{"compound": "amorphous Al₂O₃ film between (0001)-oriented ruthenium electrodes", "system": "Al atom (bonded to 4 O at 1.74 to 1.90 Å and 1 Ru at 3.08 Å; 2.4 Å into the amorphous Al2O3 from the electrode's outer plane) in a stack", "method": "PBEsol ΔSCF on r2SCAN geometries", "remark": "atoms' shifts narrowly missed their lab check; one small model of the interface; the stack has a lower, rebuilt form; the oxide's binding energies are probably too high", "E_B(Al 2p) relative to E_F, calibrated to one measured peak [eV]": 74.05}